- Ag₂CuPO₄ (P1, No. 1): HSE06 + spin-orbit coupling intrinsic carrier concentration n_i at T = 900 K 1e+16 cm⁻³